At the GFN1-xTB (tight binding) level, Al6As5P (P31m, #157) shows an isotropic shear modulus μ (Hill approximation) of 29.71 GPa, an E_Hill of 77.76 GPa, a largest normal-mode wavenumber at the simulation cell's Brillouin-zone center of 400.3 cm⁻¹ and a mixing energy relative to AlP and AlAs in the P63mc structure of -15.20 meV/atom.